Simulation summary

YCoGa (space group P31m) was studied in DFT (PBEsol), where its DOS near EF (about ±0.4 eV) equals 0.847 states/eV per atom. The Hᵢ (q = 0) defect in monoclinic Hf₄TaSe₁₀ (space group C2/m, monoclinic) (30-site supercell) was studied in vdW-DF, where its DOS near EF (about ±0.4 eV) equals 0.217 states/eV per atom. The Re_W defect (next to 3 Mo, 2 Nb and 3 W) in monoclinic ordered NbW₂.₅Mo₂.₅ (space group C2/m, monoclinic) (20% Re doping) was studied in rMS-RPBEl, where its DOS near EF (about ±0.4 eV) equals 0.498 states/eV per atom. The Se_N defect in Ti₂InN MAX phase (substituted fraction x = 1/8) was studied in r2SCAN meta-GGA, where its DOS near EF (about ±0.4 eV) equals 0.550 states/eV per atom. The Ga_Si defect in orthorhombic MoIrSi (space group Pnma, orthorhombic) (substituted fraction x = 1/8) was studied in DFT-LDA, where its DOS near EF (about ±0.4 eV) equals 0.703 states/eV per atom. FePt2Ni (space group P4/mmm) was studied in optB88-vdW, where its DOS near EF (about ±0.4 eV) equals 1.025 states/eV per atom, its spin polarisation in the vicinity of the Fermi level equals -51.85 % and its highest spin moment of any atom equals 3.086 μ_B. The Pt_Ni defect in tetragonal NiAl (space group I4₁/amd, tetragonal) (substituted fraction x = 1/18) was studied in r2SCAN meta-GGA, where its DOS near EF (about ±0.4 eV) equals 0.261 states/eV per atom. tetragonal CaIr₂Si (space group I4₁/amd, tetragonal) was studied in r2SCAN+SOC, where its DOS near EF (about ±0.4 eV) equals 0.441 states/eV per atom. The Mo_Nb defect (site 4 of 4) in monoclinic Ta₂Nb₄C₃ (space group Cm, monoclinic) (substituted fraction x = 1/12) was studied in optB88-vdW, where its DOS near EF (about ±0.4 eV) equals 0.434 states/eV per atom. Within rVV10, the W_Se (q = 0) defect (next to 2 Ta and 1 W) in orthorhombic TaWSe₄ (space group Pmma, orthorhombic) (24-site supercell) is found to have a DOS near EF (about ±0.4 eV) of 0.361 states/eV per atom. Within DFT (PBEsol), the Nb_Hf defect (6-fold site) in cubic Hf₂Ir (space group Fd3̄m, cubic) (substituted fraction x = 1/16) is found to have a DOS near EF (about ±0.4 eV) of 0.909 states/eV per atom. Hf substituting for La (site 2 of 5) in MgLa12In3 (space group P4/mmm) (8.33% Hf) was studied in rMGGAC, where its DOS near EF (about ±0.4 eV) equals 1.200 states/eV per atom. Within r2SCAN meta-GGA, the Ag_Pd defect in tetragonal V₂CoPd (space group P4/mmm, tetragonal) (substituted fraction x = 1/8) is found to have a DOS near EF (about ±0.4 eV) of 0.985 states/eV per atom. Within r2SCAN+SOC, the Ti_Nb (q = 0) defect in trigonal Ti₃TaNb₂Ru₆ (space group P3̄m1, trigonal) (36-site supercell) is found to have a DOS near EF (about ±0.4 eV) of 0.975 states/eV per atom. Within DFT (PBEsol), the Cu_Fe defect (site 2 of 2) in rhombohedral Mn₃Fe₄ (space group R3, rhombohedral) (substituted fraction x = 1/20) (remark: doubtful) is found to have a DOS near EF (about ±0.4 eV) of 1.307 states/eV per atom, a spin polarisation in the vicinity of the Fermi level of 25.34 %, a net μ_spin per cell of 45.13 μ_B and a highest spin moment of any atom of 2.138 μ_B. monoclinic Hf₂TiNbSi₈ (space group Pm, monoclinic) was studied in DFT (PBEsol), where its DOS near EF (about ±0.4 eV) equals 0.363 states/eV per atom.